DFT results

- Ti48B12N40 in amorphous form, from a melt-quench simulation: r2SCAN on PBEsol geometries (remark: some light atoms bonded to each other; a learned potential made the glass) density of states at the Fermi level 0.40 states/(eV atom)
- rock salt AlN with Be on 4.17% of the cation sites and Sn on 4.17% of the cation sites, stress-free, one quasi-random Al44Be2Sn2N48 cell: HSE06 on r2SCAN+rVV10 geometries (remark: the same calculation in r2SCAN+rVV10 missed its lab check) energy relative to the wurtzite phase 346.6 meV per formula unit